CaNi<sub>6</sub>Zn<sub>6</sub> (Immm) by r²SCAN → (ρλ)_max (worst transport axis) 20.6 ×10⁻¹⁶ Ω m²
EuCu4As2 (R-3m) by r²SCAN → 5d-projected local density of states at the Fermi level per eV per europium atom 0.37, 4f-projected local density of states at the Fermi level per eV per europium atom 0.90, 3d-projected local density of states at the Fermi level per eV per copper atom 0.066, 4s-projected local density of states at the Fermi level per eV per arsenic atom 0.014, 4p-projected local density of states at the Fermi level per eV per arsenic atom 0.21
BaAgZnBi<sub>2</sub> (I-4m2) by r²SCAN+rVV10 → average Bader charge of Ba 1.28 e, average Bader charge of Ag -0.18 e, average Bader charge of Zn 0.20 e, average Bader charge of Bi -0.65 e
TlBiVBr<sub>6</sub> (P-31c) by r²SCAN+U+rVV10 → NN V–Br separation 2.66 Å, NN Bi–Br separation 2.87 Å, NN Tl–Br separation 3.25 Å
Na<sub>3</sub>Mn<sub>2</sub>PaTe<sub>6</sub> (C2/m) by r²SCAN+rVV10 shifted to the HSE06 gap → calculated excess of the optical onset over the energy gap 0.25 eV, threshold energy for direct absorption of 10 per micrometer 2.11 eV, direct contribution to the absorption coefficient at 589 nm 8.5 per μm, ideal solar conversion efficiency of a 0.5 micron thick PV cell without phonon-assisted absorption 20.8 %
BaTm<sub>2</sub>Te<sub>4</sub> (Pnma) by r²SCAN+rVV10 shifted to the HSE06 gap → refractive index n<sub>a</sub> at 589 nm 3.07, n<sub>b</sub>(589 nm) 3.21, real part of the refractive index for E ∥ c at 589 nm 3.14
LiCeSnCl<sub>6</sub> (P-31c) by r²SCAN+U → calculated bandgap 2.12 eV
ZrCr<sub>5</sub>P<sub>3</sub> (P2<sub>1</sub>/m) by r²SCAN → max. atomic-sphere spin moment m<sub>s</sub> 2.53 μB
YCu<sub>4</sub>Ga (Cmmm) by r²SCAN → second-order elastic constant C<sub>11</sub> 183 GPa, second-order elastic constant C<sub>12</sub> 82.2 GPa, second-order elastic constant C<sub>13</sub> 87.4 GPa, second-order elastic constant C<sub>22</sub> 193 GPa, second-order elastic constant C<sub>23</sub> 80.2 GPa, second-order elastic constant C<sub>33</sub> 213 GPa
Ta5Rh (Cmmm) by r²SCAN → second-order elastic constant C<sub>11</sub> 309 GPa, second-order elastic constant C<sub>12</sub> 167 GPa, second-order elastic constant C<sub>13</sub> 186 GPa, second-order elastic constant C<sub>22</sub> 336 GPa, second-order elastic constant C<sub>23</sub> 178 GPa, second-order elastic constant C<sub>33</sub> 288 GPa
RbPmTe<sub>4</sub> (P4/nbm) by r²SCAN+rVV10 → formation energy from the elements -1.14 eV atom⁻¹
C<sub>21</sub>H<sub>17</sub>NO (P2<sub>1</sub>) by r²SCAN with spin–orbit coupling → spin-splitting energy ΔE (VB) 0.00 meV, conduction-electron spin splitting 0.00 meV